DFT results

compound, symmetry, case, theory, result, observed
triclinic Al2 As1 In2 N2 P1, P1, -, SCAN+rVV10, mean atomic volume 17 Å³/atom, -
ζ′-Au5Sn, -, at 10 GPa, r²SCAN, theoretical E_gap 0.0 eV, "Au5Sn (R32) at ambient pressure: band gap 0 eV (a metal, no gap)"